Computed values

Compound & Symmetry & Functional & Elastic constant (C44) [GPa] & Elastic constant (C55) [GPa] & Elastic constant (C66) [GPa] & Elastic constant (C15) [GPa] & Elastic constant (C25) [GPa] & Elastic constant (C35) [GPa] \\
\hline
molybdenum trioxide & Pc & r2SCAN meta-GGA & 45.9 & 52.3 & 11.9 & 0.4 & -1.0 & -8.5 \\